DFT results

At the anisotropic Eliashberg theory in r²SCAN level, the Ta-Co compound Ta₂Co (space group I4/mcm) shows an anisotropic Migdal–Eliashberg critical temperature T_c calculated with r²SCAN of 1.7 K. Experimentally, Ta2Co (I4/mcm) has a superconducting temperature of 0.82 K (C16).
At the r²SCAN level, cesium gadolinium beryllium telluride (CsGdBeTe₃) (space group Cmcm) shows a total magnetic moment per atom of 0.00 Bohr magnetons per atom.
At the r²SCAN+U+rVV10 level, Ba2CuScO4 (space group P4/mmm) shows a calculated band-gap energy of 2.62 eV.
According to the Bethe-Salpeter equation for an X-ray absorption spectrum (on r²SCAN's bands), CCl2F2 (space group Fdd2) has a BSE absorption cross-section at the first C K-edge peak of 9.30 Mb.
At the r²SCAN level, YAgIn2 (space group P4/mmm) shows a volume of 23.1 Å3/atom.
According to r²SCAN+rVV10, the (001) surface plane of GePSe (space group Pnna) has an ionization potential (IP) of 5.92 eV.
According to HSE, Y2O2Te (space group I4/mmm) has a calculated band-gap energy of 1.65 eV.
According to r²SCAN with the gap of HSE06, with independent particles, barium indium niobium oxide (Ba₂InNbO₆) (space group Fm3̄m) has an imaginary refractive index k of the film at 248 nm of 0.00 and a film refractive index at 248 nm of 2.57.
At the r²SCAN+U level, zinc manganese iron oxide (Zn₃MnFe₈O₁₆) (space group P4̄m2) shows a calculated band-gap energy of 1.69 eV.
At the r²SCAN level, Cu₂SiSeS₂ (space group Imm2) shows a bulk modulus B_0 of 82 GPa.
According to TASK, Hg2BeTe3 (space group Cmc21) has a calculated offset of the lowest direct gap above the band gap from the TASK meta-GGA of 0.00 eV.
At the r²SCAN level, tantalum arsenide (TaAs) (space group I4₁md) shows a photon-energy span of the hyperbolic band of 0.00 eV, a C* of 2, a CIE 1976 lightness (L*) of 74.1, an a* value of 0.00, a b* of 2 and a solar absorptivity of a planar surface of 51 %.
According to r²SCAN, sodium zinc sulfide (Na₄Zn₃S₅) (space group Pnma) has a bulk modulus B_0 of 46 GPa.
According to r²SCAN, radium yttrium oxide (Ra₃Y₄O₉) (space group R32) has a formation energy from the elements of -3.40 eV/atom.
At the r²SCAN level, the Ti-Mn-Sn compound TiMnSn₄ (space group P6₂22) shows a formation energy from the elements of -0.11 eV/atom.
According to r²SCAN+rVV10, the (011) surface plane of CsAsTe₂ (space group P2₁/c) has a specific surface energy of 0.20 J m⁻².